| Crystal | Space group | Theory | Computed maximum gap around the Fermi energy [eV] | Computed energy gap between occupied and unoccupied states [eV] |
|---|---|---|---|---|
| GaB₂P₂Sb | P3m1, no. 156 | M08-HX | 2.830 | 2.830 |
| InGeO₃ | P3̄1m, no. 162 | DFT-PBEsol | 1.261 | 1.261 |